HSE06 run on MgMnAl [Pmmm] (remark: doubtful) finished: volume = 21.0 Å³ per atom